Task: estimate the DFT-PBEsol result for tetragonal Al₂AsGaP₂ (I4mm) (+1.5% (110) biaxial strain, out-of-plane dimension fixed).
Answer: electronic density of states near the Fermi level (within about 0.2 eV) 0.440 states/eV per atom, strain energy per atom 5.366 meV/atom and avg. in-plane stress (+ = tension) 3.314 GPa

Task: estimate the DFT-HSE06 result for tetragonal Au₂LaLi₂ (I4/mmm).
Answer: electronic density of states near the Fermi level (within about 0.2 eV) 0.439 states/eV per atom, Hill-averaged shear modulus GH 18.35 GPa, E_Hill 48.96 GPa, elastic stiffness c11 68.90 GPa, elastic stiffness c12 49.20 GPa and elastic stiffness c13 34.10 GPa